First-principles data

- the reaction SiCl3* → SiCl2* + Cl* on Ru(0001): harmonic transition-state theory on r2SCAN+rVV10//rev-vdW-DF2 (remark: the same calculation in rev-vdW-DF2 missed its lab check on barriers) log10(k_1/s⁻¹), forward step, T = 200 °C 11.2, log10(k_1/s⁻¹), forward step, T = 300 °C 11.5, log10(k_1/s⁻¹), forward step, T = 400 °C 11.7, base-10 logarithm of the per-site reverse rate constant in s⁻¹ at 300 °C and unit coverages 3.4
- detachment of CH2CHCHCH from surface-bound Mo(CH2CHCHCH), with both CH2CHCHCH and Mo staying adsorbed, on Mo(110): harmonic transition-state theory on optB88-vdW//rev-vdW-DF2 (remark: the same calculation in rev-vdW-DF2 missed its lab check on barriers) log10(k_1/s⁻¹), forward step, T = 200 °C 6.2, log10(k_1/s⁻¹), forward step, T = 300 °C 7.3, log10(k_1/s⁻¹), forward step, T = 400 °C 8.1, base-10 logarithm of the per-site reverse rate constant in s⁻¹ at 300 °C and unit coverages 6.7
- elementary step IrCl3* + H* → IrCl2* + HCl* on Ir(111): harmonic transition-state theory on optB88-vdW//rev-vdW-DF2 (remark: the same calculation in rev-vdW-DF2 missed its lab check on barriers; only an estimate, as no saddle converged) log10 k_fwd (s⁻¹ per site, unit coverages) at 200 °C 3.6, log10 k_fwd (s⁻¹ per site, unit coverages) at 300 °C 5.4, log10 k_fwd (s⁻¹ per site, unit coverages) at 400 °C 6.7